Calculated properties

DD-r2SCAN run on 4H-SiC (space group P63mc), B on C's site next to vanadium (V, which isn't a vacancy) on Si's site, in its lowest form at each charge (remark: the pair may not be bound; not checked against measurements) finished: lowest principal value of the elastic dipole (positive if it expands the crystal) (charge -2, Fermi level at the valence band top) = 14.2 eV, middle principal value of the elastic dipole (positive if it expands the crystal) (charge -2, Fermi level at the valence band top) = 17.3 eV, highest principal value of the elastic dipole (positive if it expands the crystal) (charge -2, Fermi level at the valence band top) = 17.3 eV
rev-vdW-DF2 with HSE06 band edges run on zircon (ZrSiO4), Pd interstitial (Pd_i), each chemical potential set to the energy per atom of the pure element (remark: a lower state may be missing; not checked against measurements) finished: formation energy with Fermi level in mid gap = 5.01 eV, most stable charge with Fermi level in mid gap = 0.00 e
r2SCAN with half a core hole run on amorphous indium gallium zinc oxide with an atomic ratio of In:Ga:Zn = 3:1:1, O atom (neighbours Ga at 1.86 Å (which has 4 O), In at 2.14 Å (6 O), Zn at 2.15 Å (5 O), In at 2.17 Å (6 O)), non-defective cell, melt-quench realization 8, spectrum broadened by 1 eV, photon energies calibrated using the experimental ZnO peak (remark: not checked against measurements; a learned potential made the glass) finished: peak cross-section of the O K-edge absorption (1st of 2 peaks) = 1.04 Mb, peak cross-section of the O K-edge absorption (2nd of 2 peaks) = 1.16 Mb
rev-vdW-DF2 run on SiHI2 adsorbed on Ni-terminated δ-Ni2Si(100) (axes b < a < c) precovered with 2.9 CH2CHCH2 per nm², 1.05 nm² cell (remark: this method missed its lab check on clean surfaces; the layer rearranges into a higher form than its reference, and a lower one may exist) finished: formation energy (against HI(g), SiH4(g) and H2(g)) = -2.92 eV
PBEsol on HSE06 geometries run on cassiterite (tin dioxide), Al-F pair (AlSn–FO), charge +1, spin 1/2, about Cs symmetry, nucleus: Al with 5 O at 1.85 to 2.04 Å, part of the defect, 2.04 Å from the atom with the most spin finished: quadrupole coupling eQVzz/h of ²⁷Al = 7.31 MHz, net spin on the atom (in its Voronoi cell) = -0.006 electrons
RPBE run on InP (indium phosphide) (space group No. 216), ordered Cd-for-In substitution (1 per 8 In sites), cell formula In7CdP8, SG F-43m, charge 0, tensile axis [111], other σij = 0 (remark: not checked against measurements; earlier instabilities weren't tested) finished: ideal tensile strength (first peak of the true stress) = 9.27 GPa, engineering tensile strain at the peak stress = 15 %, change in the ideal tensile strength from the pure host's = -0.3 %
DFT-r2SCAN run on CuBe (space group No. 221), stretched along [111], otherwise unconstrained (remark: past the first instability in r2SCAN) finished: distance between the Cu-Be neighbours that the load stretches most (at 27.5% tensile strain) = 2.950 Å, distance between the Cu-Be neighbours that the load stretches most (at 30% tensile strain) = 3.008 Å
DFT-r2SCAN run on HfN (hafnium nitride) (space group No. 225), Cl bound to the N vacancy, Cl with 6 Hf and 12 N neighbors (remark: not checked against measurements; the small cell strains the interstitial, raising its energy) finished: binding energy of interstitial Cl to the vacancy (positive if they attract, without zero-point energy) = 5.23 eV, binding energy of interstitial Cl to the vacancy (positive if they attract, with zero-point energy) = 5.23 eV
DFT-r2SCAN run on Al3Hf (space group No. 139), free-standing [001] NW (diameter 0.77 nm), D0_22, 24-atom repeat unit (Al18Hf6), T = 300 K, axial transport (remark: not checked against measurements; partly reconstructed from the ideal cut; magnetic here, unlike the bulk, perhaps spuriously; functionals differ widely on its moments; its moments gain little, and may vanish with more k-points) finished: ballistic conductance (Fermi level shifted by -0.2 eV) = 1.78 G₀, ballistic conductance (Fermi level shifted by -0.1 eV) = 2.30 G₀, ballistic conductance (Fermi level shifted by +0.1 eV) = 1.18 G₀, ballistic conductance (Fermi level shifted by +0.2 eV) = 1.51 G₀
r2SCAN+rVV10 run on fluorinated α-Al2O3(0001) with surface densities of 5.1 nm⁻² terminal F and 5.1 nm⁻² bridging F, etch step *AlF + *O + HF(g) + H2O(g) → *AlF-F + *O-H + H2O(g), where F is shared with Al (HF splitting its H-F bond over AlF and O, with H2O as the proton's relay), at a site with one Al that starts bonded to O at 1.78, O at 1.80, O at 1.88, O at 1.92, O at 1.97 and F at 1.89 Å, 1.37 nm² cell finished: highest occupied level of the slab (before the step, relative to vacuum) = -10.29 eV, lowest unoccupied level of the slab (before the step, relative to vacuum) = -3.76 eV
G0W0@ωB97X-D3(BJ)//ωB97X-D3(BJ) run on gaseous InH(OiPr), name: hydrido(isopropoxo)indium (remark: not checked against measurements) finished: binding energy of occupied level 19 (counted from the highest, with levels of like energy grouped) = 29.6 eV
DFT-HSE06 run on sulfur atom replacing tellurium in a free-standing GaTe monolayer finished: most stable charge with Fermi level in mid gap = 0.00 e, only stable charge = 0.00 e